First-principles data

Task: estimate the DFT-PBEsol result for anatase TiO$_{2}$ co-doped with 1 La and 1 Sb on Ti sites per 16 formula units (lowest-energy config. found, stress σ = 0, s.g. P1, ideal anatase axes a ≤ b) (remark: the same calculation in r2SCAN+rVV10 missed its lab check; functionals give different space groups; the cell is polar, so this may be a frozen ferroelectric's response).
Answer: soft-mode frequency along a 252 cm-1, soft-mode frequency along b 124 cm-1, soft-mode frequency along c 359 cm-1, soft-mode share of the ionic permittivity along a 0.12, soft-mode share of the ionic permittivity along b 0.16 and soft-mode share of the ionic permittivity along c 0.12